With r²SCAN+rVV10, we obtain for a slab model of the tetragonal ZrO<sub>2</sub> (110) surface (P42/nmc, free-standing, 8 cation layers) (hkl in the 3.6 × 3.6 × 5.2 Å cell setting, O → 2 F substitution at a coverage of 2 per 26 Å² on each surface) (remark: not checked against measurements; it may have no barrier to the lower form; only metastable; the k-mesh can miss a band edge) an electron affinity from the bulk CBM, averaged over both surfaces of 3.63 eV.
Calculations on a slab model of the tetragonal HfO<sub>2</sub> (100) surface (P42/nmc, free-standing, 8 cation layers) (indexed to lattice parameters 3.6, 3.6 and 5.2 Å, both faces N-substituted, each with 1 × (2 N for 3 O) per 37 Å² cell) with HSE06 on r²SCAN+rVV10 geometries (remark: not checked against measurements; it may have no barrier to the lower form; only metastable; the k-mesh can miss a band edge) yield an electron affinity from the bulk CBM, averaged over both surfaces of 0.82 eV.
Calculations on brookite TiO<sub>2</sub>(100) (Pbca, free-standing slab, 6 cation layers) (9.2 x 5.4 x 5.1 Å reference cell for hkl, uncovered surfaces) with HSE06 on r²SCAN+rVV10 geometries (remark: not checked against measurements; the k-mesh can miss a band edge) yield an electron affinity from the bulk CBM, averaged over both surfaces of 4.92 eV.
Calculations on a free-standing Hf<sub>0.5</sub>Zr<sub>0.5</sub>O<sub>2</sub> slab (parent phase: antipolar orthorhombic Pbca, orientation: (001), cation layers: 8) (indices based on a 10.0 × 5.2 × 5.1 Å unit cell, layered Hf/Zr ordering, bare surfaces) with r²SCAN+rVV10 (remark: not checked against measurements; the k-mesh can miss a band edge) yield an electron affinity from the bulk CBM, averaged over both surfaces of 2.78 eV.
With r²SCAN+rVV10, we obtain for a free-standing (100) film of 6 cation layers cut from θ (C2/m) Al2O3 (indexed on a 11.8 × 2.9 × 5.6 Å cell, 2×1 cell, with 3 HF taken up on each face per 33 Å² cell) (remark: not checked against measurements; some molecules are loosely bound and turn easily; sensitive to the arrangement of H; the k-mesh can miss a band edge) an electron affinity from the bulk CBM, averaged over both surfaces of 2.49 eV.
Calculations on a free-standing (110) film of 10 cation layers cut from zinc blende (F-43m) AlN (Miller indices referred to a 4.4 × 4.4 × 4.4 Å cell, 2×2 surface cell, 3 HF adsorbed per 54 Å² cell on each surface) with one-shot HSE06 on r²SCAN+rVV10 orbitals and geometries (remark: not checked against measurements; sensitive to the arrangement of H; the k-mesh can miss a band edge) yield an electron affinity from the bulk CBM, averaged over both surfaces of 4.09 eV.
Calculations on a free-standing rock-salt (Fm-3m) MgO(100) slab with 8 cation layers (2×2 slab, coverage of 4 H<sub>2</sub>O per 35 Å² on each face) with r²SCAN+rVV10 (remark: not checked against measurements; sensitive to the arrangement of H; the k-mesh can miss a band edge) yield an electron affinity from the bulk CBM, averaged over both surfaces of -0.77 eV.
Calculations on a (11-20) slab in vacuum with 14 cation layers cleaved from bulk wurtzite ZnO (space group P6_3mc) (without adsorbed species) with r²SCAN+rVV10 (remark: not checked against measurements; the k-mesh can miss a band edge) yield an electron affinity from the bulk CBM, averaged over both surfaces of 5.06 eV.